r2SCAN ΔSCF on r2SCAN+rVV10 geometries run on Si(111), with one OH on each top Si atom, C atom (in C2H6In; bonded to 3 H and In; one of 2 alike) of reacted InMe3 (split into C2H7InO (with OH from the slab, with no bond to the surface) and CH3 (on Si)), coverage 0.87 per nm² (remark: its lab check passed, but had no case like this; an idealized termination; other products may be lower) finished: BE(C 1s) relative to E_vac of the surface prior to adsorption (single-line experimental calibration) = 288.98 eV
PBEsol ΔSCF on r2SCAN+rVV10 geometries run on clean Mo(110) surface, C atom (in C14H20HfO; bonded to H, 2 C and Hf, and to Mo of the surface) of reacted Hf(MeCp)2Me(OMe) (rearranged), adsorbate coverage of 0.65 per nm² (remark: its lab check passed, but had no case like this; other products may be lower) finished: C 1s binding energy (referenced to the Fermi level, calibrated to one measured line) = 284.62 eV
PBEsol ΔSCF on r2SCAN+rVV10 geometries run on bare bixbyite In2O3(111), C atom (bonded to H, 2 C and Hf; one of 5 alike) of intact adsorbed HfCp(NMe2)3, coverage 0.56 per nm² (remark: its lab check passed, but had no case like this; at best metastable, as a reacted form is lower) finished: BE(C 1s) relative to E_vac of the surface prior to adsorption (single-line experimental calibration) = 290.06 eV
HSE06 ΔSCF on r2SCAN+rVV10 geometries run on clean β-Si3N4(0001) surface, C atom (in C4F5; bonded to 2 F and 2 C) of reacted octafluorocyclobutane (split into C4F5 (on N and Si) and 3 × F (on Si)), adsorbate coverage of 0.67 per nm² (remark: its lab check passed, but had no case like this; the surface is metastable, as it has a lower form; other products may be lower; less sure, as electrons probably drifted into a level that the hole pulls down) finished: BE(C 1s) relative to E_vac of the surface prior to adsorption (single-line experimental calibration) = 295.87 eV
HSE06 ΔSCF on r2SCAN+rVV10 geometries run on clean (110)-oriented In0.5Ga0.5As surface, C atom (in CH3; bonded to 3 H, and to Ga of the surface) of reacted GaMe3 (split into C2H6Ga (on As) and CH3 (on Ga)), adsorbate coverage of 0.69 per nm² (remark: its lab check passed, but had no case like this; the alloy is an ordered stand-in; other products may be lower) finished: BE(C 1s) relative to E_vac of the surface prior to adsorption (single-line experimental calibration) = 287.93 eV
r2SCAN ΔSCF on r2SCAN+rVV10 geometries run on bare diamond(100) with an (2×1) reconstruction of symmetric dimers, surface C atom (bonded to 3 C, and to Hf of the adsorbate; 0.2 Å above the adsorbate-free surface's top heavy atom) beside intact adsorbed HfCl4, adsorbate coverage of 0.99 per nm² (remark: its lab check passed, but had no case like this; a lower magnetic state wasn't used) finished: BE(C 1s) relative to E_vac of the surface prior to adsorption (single-line experimental calibration) = 289.47 eV, E_B(C 1s) − E_B(substrate C 1s) = -1.48 eV, ΔBE_initial(C 1s) vs. substrate peak = -1.24 eV, final-state relaxation term in BE(C 1s) − BE(substrate C 1s) = -0.24 eV
PBEsol ΔSCF on r2SCAN+rVV10 geometries run on clean wz-ZnO(10-10) surface, C atom (in C4H12NSi; bonded to 2 H, N and C; one of 2 alike) of the adsorbed product of the step SiH2(NEt2)2 → SiH2(NEt2)* + NEt2*, adsorbate coverage of 0.75 per nm² (remark: its lab check passed, but had no case like this; the product may have lower forms) finished: BE(C 1s) relative to E_vac of the surface prior to adsorption (single-line experimental calibration) = 291.30 eV
PBEsol ΔSCF on r2SCAN+rVV10 geometries run on hydroxylated α-Al2O3(0001) termination with 15.3 μ-OH/nm², C atom (in C4H13AlN; bonded to 3 H and C) of the adsorbed product of the step O-H* + AlH3(NEtMe2) → O-AlH2(NEtMe2)* + H2, adsorbate coverage of 0.73 per nm² (remark: its lab check passed, but had no case like this; the product may have lower forms) finished: BE(C 1s) relative to E_vac of the surface prior to adsorption (single-line experimental calibration) = 289.44 eV
RPBE ΔSCF on r2SCAN+rVV10 geometries run on clean Ru(0001) surface, C atom (bonded to 2 H, N and C; one of 2 alike) of intact adsorbed HNEt2, adsorbate coverage of 0.99 per nm² (remark: its lab check passed, but had no case like this) finished: C 1s binding energy (referenced to the Fermi level, calibrated to one measured line) = 285.57 eV
HSE06 ΔSCF on r2SCAN+rVV10 geometries run on α-cristobalite SiO2(101) surface with 4.9 single silanol groups per nm², C atom (in C7H9O3Ru; bonded to 3 C and Ru) of the adsorbed product of the step O-Ru(EtCp)* + O3 → O-Ru(EtCpO3)* (earlier: Ru(EtCp)(dmpd) binds at O-H and loses dmpd as Hdmpd; dmpd = 2,4-dimethylpentadienyl), adsorbate coverage of 0.61 per nm² (remark: its lab check passed, but had no case like this; the product may have lower forms) finished: BE(C 1s) relative to E_vac of the surface prior to adsorption (single-line experimental calibration) = 290.32 eV
HSE06 ΔSCF on r2SCAN+rVV10 geometries run on (001)-oriented anatase TiO2 after surface hydroxylation (4.7 × 10¹⁴ terminal OH groups/cm²), C atom (bonded to H and 2 N) of intact adsorbed imidazole, adsorbate coverage of 0.78 per nm² (remark: the real surface's full reconstruction is left out) finished: BE(C 1s) relative to E_vac of the surface prior to adsorption (single-line experimental calibration) = 292.36 eV
HSE06 ΔSCF on r2SCAN+rVV10 geometries run on pristine (001) facet of m-HfO2, C atom (bonded to 3 H and Ga; one of 2 alike) of intact adsorbed GaMe3, adsorbate coverage of 0.95 per nm² (remark: its lab check passed, but had no case like this; the surface is metastable, as it has a lower form) finished: BE(C 1s) relative to E_vac of the surface prior to adsorption (single-line experimental calibration) = 289.09 eV